At the r²SCAN with HSE06 band edges level, substitutional Cr on the Zn site in AgZnGaS₃ (space group Cm) shows a spectral width of the emission at T = 300 K (e⁻ capture, initial q = +1) of 0.30 eV.
According to r²SCAN+rVV10, the (110) surface of Ag2HgSnTe3S (space group Cm) (ending in half a plane of Hg over Te) has a mean surface energy γ of 0.35 J/m^2 and a tensile surface stress averaged over both faces and all in-plane directions of 0.2 N/m.
According to r²SCAN+rVV10, the (110) ordered In₀.₈₇₅Al₀.₁₂₅Sb surface (space group F4̄3m) (terminated by In₃AlSb₄ over In₄Sb₄, from the bulk band edges) has an ionisation energy of 4.8 eV.
According to r²SCAN with HSE06 band edges, Ga vacancy in Ga4TiO8 (space group C2/m) (site 4i at 0.46 0 0.29, in the growth that favours it most) has a formation energy with the Fermi level at midgap of 3.07 eV.
According to DFT-r2SCAN, the (103) surface of alpha-ZnP2 (space group P43212) (ending in P over Zn, from the bulk band edges) has an ionisation energy of 5.6 eV.
According to DFT-r2SCAN, the (100) CaSeO₃ surface (space group P2₁/c) (terminated by O over Se) has a tensile surface stress τ averaged over in-plane directions of 1.1 N/m.
According to DFT-r2SCAN, the (110) ErCu₄Au surface (space group F4̄3m) (terminated by 2 Cu over ErCu₂Au) has an E_vac − EF of 4.3 eV.
According to r²SCAN with HSE06 band edges, substitutional S on the O site in RbMoO₃(IO₃) (space group Pna2₁) (4a site at x = 0.22, y = 0.39, z = 0.68, in equilibrium with the competing phases the host would decompose into) (remark: further charges may be stable) has a formation energy E_f of the defect with charge +3 for a Fermi level at the top of the valence band of 3.45 eV, a formation energy E_f of the defect with charge +2 for a Fermi level at the top of the valence band of 5.48 eV, a formation energy E_f of the defect with charge +1 for a Fermi level at the top of the valence band of 7.50 eV and a formation energy E_f of the defect with charge 0 for a Fermi level at the top of the valence band of 8.59 eV.
At the DFT-HSE06 level, substitutional Si on the vanadium site in brannerite-type ZnV₂O₆ (remark: further charges may be stable) shows a zero-phonon line energy E_ZPL for capture of an electron by the defect with charge 0 of 2.57 eV, a relaxation energy E_rel (electron capture, initial charge 0) of 1.28 eV, a mean phonon energy Eph for capture of an electron by the 0 charge state of 63 meV, a lower bound on the HR factor for electron capture at charge 0 of 20.2, a classical NMP barrier (e⁻ capture, initial charge state 0) of 0.33 eV and an emission peak energy for radiative electron capture in charge state 0 of 1.30 eV.
According to DFT-HSE06, the (001) K₂Mn₃S₄ surface (space group P2/c) (terminated by a half-occupied layer of KMn over S, from the bulk band edges) has an ionisation energy of 4.4 eV.
According to r²SCAN with HSE06 band edges, substitutional Co on the Ga site in wurtzite GaN (space group P6₃mc) has an unpaired-electron count n_unp at a net charge of +2 of 0.00, an unpaired-electron count n_unp at a net charge of 0 of 4 and an unpaired-electron count n_unp at a net charge of -1 of 3.
According to r²SCAN+rVV10, a self-trapped hole in Ba₂InSbSe₅ (space group Cmc2₁) (remark: By its imaginary polar vibration the perfect crystal would distort at 0 K, and these numbers are for the undistorted form; no self-trapped carrier was found) has a self-trapping energy of 0.00 eV.
At the DFT-HSE06 level, substitutional Ta on the Mo site neighboring substitutional N on the S site in molybdenite (MoS₂) (space group P6₃/mmc) (remark: shallow levels aren't counted) shows a highest charge state in which the defect is stable of 0 e and a lowest stable charge state of -2 e.
According to DFT-r2SCAN, the (111) Li₂Ca surface (space group Fd3̄m) (terminated by Ca over Li) has an E_vac − EF of 3.0 eV.
At the r²SCAN with HSE06 band edges level, a vacant In site in ordered In₀.₁₂₅Ga₀.₈₇₅N (space group Cm) shows an unpaired-electron count n_unp at a net charge of +3 of 0.00, an unpaired-electron count n_unp at a net charge of +1 of 0.00, an unpaired-electron count n_unp at a net charge of 0 of 3, an unpaired-electron count n_unp at a net charge of -1 of 2, an unpaired-electron count n_unp at a net charge of -2 of 1 and an unpaired-electron count n_unp at a net charge of -3 of 0.00.
According to r²SCAN+rVV10, the (130) K₂NaInSb₂ surface (space group Cmce) (terminated by K over Sb, K, NaIn, Sb, K and Sb, from the bulk band edges) has an EA of 1.8 eV.